Calculated properties

According to PBEsol, Li₂CoAlO₄ [C2/m, No. 12] has an average distance from Li to its 6 nearest neighbors of 2.090 Å.
At the PBE level, NaLi5CdCl8 [Immm] shows an average distance from Li to its 6 nearest neighbors of 2.638 Å.